DFT results

[DFT-PBEsol] bare Ru(0001) surface, band of the C-C stretch of CH bonded to two C and Ru (mixed with the skeletal bend at Ru bonded to two C and 9 Ru; the 4th highest in wavenumber of 5 such; one mode per cell) at the reacting site after the step RuCp2 → Ru(C5H5)* + C5H5*, 1.0 nm² cell (remark: not checked against measurements; the product may have lower forms): out-of-plane IR intensity per cell = 1.0 km/mol
[DD-PBE0 on HSE06 geometries] m-zirconium dioxide, point defect Ir_Zr, charge +3, spin 2, about C1 symmetry, nucleus: O with 1 Ir at 1.86 Å and 2 Zr at 2.20 to 2.26 Å, 1.86 Å from the atom with the most spin: Fermi contact hyperfine coupling a_iso of ¹⁷O = -5.80 MHz, ¹⁷O anisotropic HFCC A_aniso (A∥ = A_iso + 2A_aniso) = 6.51 MHz, ¹⁷O quadrupolar coupling constant C_Q = -4.97 MHz, spin density integrated over the atom's Voronoi cell = 0.304 electrons
[r2SCAN ΔSCF on r2SCAN+rVV10 geometries] hydroxylated monoclinic HfO2(-111), with 2.3 terminal OH and 2.3 bridging OH per nm², P atom (bonded to 3 Cl) of intact adsorbed PCl3, coverage 0.76 per nm² (remark: not checked against measurements; at best metastable, as a reacted form is lower): initial-state contribution to the P 2p3/2 core-level shift relative to P bonded to 3 Cl in gas-phase PCl3 = 0.42 eV
[rev-vdW-DF2] adsorbate-free Ge(100) with tilted dimers in a p(2×2) arrangement, band of the Mo-Ge stretch of Ge bonded to three Ge and Mo (mixed with the motion of the slab's own bonds; one mode per cell) at the reacting site after the step MoO2Cl* → MoO2* + Cl* (earlier: MoO2Cl2 dissociates at its bond to Cl), 1.3 nm² cell (remark: the product may have lower forms): ν̃_harm = 306 cm⁻¹
[r2SCAN on HSE06 geometries] quartz (silicon dioxide) [P3221, trigonal], P_Si-Hf_Si associate, charge 0, spin 1/2, about C1 symmetry, nucleus: Si with 4 O at 1.60 to 1.63 Å, 3.14 Å from the atom with the most spin (remark: this charge is never the stable one): spin density integrated over the atom's Voronoi cell = 0.009 electrons
[LAK on r2SCAN geometries] Ga-Zn-O in the amorphous phase (Ga:Zn at. ratio 2:1), Ga atom (bonded to 4 O; 2.13 Å from the defect) at an O vacancy holding one H (charge +1; as H on metal; the missing O was bonded to 2 Ga and 1 Zn; nearest metals Ga at 1.6 Å, Zn at 1.9 Å, Ga at 2.1 Å, Zn at 3.4 Å and Zn at 3.7 Å) (remark: such values missed their lab check; a learned potential made the glass): NQCC C_Q for Ga-71 = 20.9 MHz
[transition-state theory on RPBE with PBEsol's prefactor] P monomer on Rh(110) (remark: the same calculation in r2SCAN+rVV10 missed its lab check on barriers): surface-diffusion hop rate per path, second-lowest-barrier direction, 25 °C = 2.9e-05 s⁻¹, surface-diffusion hop rate per path, second-lowest-barrier direction, 100 °C = 0.074 s⁻¹, surface-diffusion hop rate per path, second-lowest-barrier direction, 250 °C = 560 s⁻¹, surface-diffusion hop rate per path, second-lowest-barrier direction, 400 °C = 78000 s⁻¹
[harmonic transition-state theory on optB88-vdW//rev-vdW-DF2] the reaction AlH2(N(CH3)3)* → AlH2* + N(CH3)3* on Al/Cu-terminated θ-CuAl2(101) (remark: the same calculation in rev-vdW-DF2 missed its lab check on barriers): log10(k_f/s⁻¹) at 200 °C = 7.4, log10(k_f/s⁻¹) at 300 °C = 8.5, log10(k_f/s⁻¹) at 400 °C = 9.4, log10 k_b (s⁻¹ per site, unit coverages) at 300 °C = 8.7
[r2SCAN with HSE06 band edges] ordered Hf0.5Zr0.5O2 [P21, monoclinic], point defect Bi_Hf, an ordered alloy (remark: such peaks were too low in GaN; this method missed its lab check on levels): emission peak energy for radiative electron capture in charge state +1 = 2.76 eV
[hybrid DFT (HSE06)] alpha-aluminum oxide, Zr_Al-La_Al associate, charge 0, spin 1/2, about C3 symmetry, nucleus: Zr with 6 O at 2.08 to 2.13 Å, part of the defect and with the most spin (remark: hardly checked against measurements for such a metal; much of the isotropic part may be the PAW potential's error; the isotropic part is numerically unsure by about 3 MHz; the orbital term is left out, and may be large; the isotropic part lacks core polarization): ⁹¹Zr Fermi contact term A_iso = 73.9 MHz
[r2SCAN+rVV10] In_2 cluster on the clean InP(110) surface, lowest flat-lying form (remark: the flat form isn't level): shortest In-In bond length in the cluster = 3.05 angstrom, d_min(P_surf) = 2.69 angstrom, cluster charge by Bader (QTAIM) partitioning = 0.68 e, total Hirshfeld spin moment of the cluster = 0.0 μB, binding energy of the cluster to the surface, relative to the free cluster in the same frozen geometry (positive if bound) = 3.04 eV
[hybrid DFT (HSE06)] wurtzite GaN co-doped with Be (4.17% of cation sites) and Ge (4.17% of cation sites), stress-free, one quasi-random Ga44Be2Ge2N48 cell (remark: not checked against measurements): cell parameter a = 3.168 angstrom, unit-cell edge c = 5.151 angstrom
[DFT (r2SCAN)] a Si vacancy with added H near the interface of HfO2 on Si(001), 3.1 Å into the Si from interface 1, the upper (001) face of Si against HfO2 (remark: one site in one model; shallow levels aren't counted; the passivant doesn't stay bonded at the defect; includes a wider rearrangement of the stack; its rebonding leaves an atom further out short of a bond; the defect moves or rebonds away from this site; its depth differs with its charge): charge state of lowest formation energy with E_F at the silicon valence band edge = 3 e, charge state of lowest formation energy at the Si conduction band minimum = -1 e
[ωB97X-D3(BJ)] encounter complex in the gas-phase protolytic reaction of In(NH2)Cl2 with NH3 yielding In(NH2)2Cl and HCl, singlet: S_rel (298 K, 1 bar, separated reactants as zero) = -137.3 J/(mol K), sum of Hirshfeld charges on the atoms of the first reactant = -0.28 e
[rev-vdW-DF2] reaction Pt(CH3)3(Cp)* → Pt(cyclo[CCHCHCHCH])(CH3)3* + H* on Si-terminated PtSi(011) (axes b < a < c) precovered with 17.7 Pt per nm², 1.58 nm² cell (remark: the surface itself rearranges): d_TS(C-H), breaking bond = 1.53 angstrom, magnitude of the imaginary frequency at the transition state in the rigid-slab approximation = 801 cm⁻¹, Q_ads^TS (Bader, net) = 0.21 e, zero-point energy correction to the forward activation energy = -0.17 eV
[RPBE on r2SCAN geometries] Ni2Al3 [P-3m1, trigonal], point defect Ta_Al, the lowest of the inequivalent sites, rich limits set by the pure elements or spontaneous vacancies, ignoring other compounds (remark: not checked against measurements): dissolution energy of Ta from bulk Ta (Ni-rich) = 0.49 eV, dissolution energy of Ta from bulk Ta (Al-rich) = 1.48 eV
[harmonic transition-state theory on RPBE//rev-vdW-DF2] fragmentation of adsorbed Al(CH2CHCH2)(CH3)2 into Al(CH2CHCH2)(CH3) and CH3 adspecies on Al-terminated NiAl(100): log10(k_f/s⁻¹) at 200 °C = 8.3, log10(k_f/s⁻¹) at 300 °C = 9.1, log10(k_f/s⁻¹) at 400 °C = 9.6, log10 k_b (s⁻¹ per site, unit coverages) at 300 °C = 3.3, reactive sticking coefficient at 300 °C (log10) = 0.0
[r2SCAN+rVV10//rev-vdW-DF2] N2H4 adsorbed on Ir(211) precovered with 12.8 F per nm², 1.09 nm² cell (remark: the same calculation in rev-vdW-DF2 missed its lab check on clean surfaces; the layer rearranges into a higher form than its reference, and a lower one may exist): adsorption energy, with more negative values meaning stronger binding = -3.74 eV, change in adsorption energy relative to the clean surface (positive = weaker binding) = -1.40 eV
[DFT-PBEsol] single Au atom adsorbed at the B step edge (triangular microfacet) of Mg(0001) (remark: the same calculation in r2SCAN+rVV10 missed its lab check on metal adatoms; the adatom is metastable, as it's lower once it enters or rearranges the surface): adsorption energy at the step foot, relative to the free atom (negative = bound) = -4.491 eV
[HISS] O interstitial in amorphous InGaZnO4 (cooling rate 270 K/ps) (remark: a learned potential made the glass; not checked against measurements; it may sooner change its charge at most sites; a lower hop is often missed): standard deviation over sites of the lowest single-hop barrier (charge 0, the O-O bond passes to another pair of O) = 0.28 eV
[r2SCAN+rVV10] antipolar orthorhombic Hf0.5Zr0.5O2 (Pbca) with 3.12% of the cations replaced by Y and 1.56% of the anions by H, stress-free, one quasi-random Zr16Hf15YO63H cell: Q_Bader(Y), mean = 2.22 e, Q_Bader(Hf), mean = 2.73 e, Q_Bader(Zr), mean = 2.69 e, Q_Bader(O), mean = -1.36 e, Q_Bader(H), mean = -0.66 e
[DD-r2SCAN] cubic yttria, point defect Ni_Y, on the Y site with 6 O neighbours at a mean 2.28 Å, net spin 1 μB at charge +2 and 0 μB at charge +1, in a metastable form at charge +2 (remark: the same atoms are lower as another defect; the host also self-traps holes; such values missed their lab check): vertical emission energy for radiative hole capture at charge state +1 = 0.22 eV, vertical valence-band-to-defect transition energy, initial charge +2 = 2.08 eV
[BEEF-vdW on rev-vdW-DF2 geometries] pristine Co(0001), ordered monolayer of the carboxylic acid C12H24O3 (R-COOH → RCOO* + ½ H2, R = 11-hydroxyundecyl), 3.81 molecules per nm², 1 per cell (remark: this kind of calculation missed its lab check; such changes were mostly too negative): overlayer-induced change in work function ΔW = -2.25 eV
[r2SCAN+rVV10] isolated Co adatom on Cu(110) under 3% biaxial compressive strain: d_min(adatom–Cu) at the lowest-energy adsorption site = 2.37 angstrom, Δz from the clean surface's topmost atom, at the most stable binding site = 1.14 angstrom, net atomic charge from Bader analysis at the most stable site = 0.16 e, absolute value of the Hirshfeld-projected spin moment on the adatom, most stable site = 2.08 μB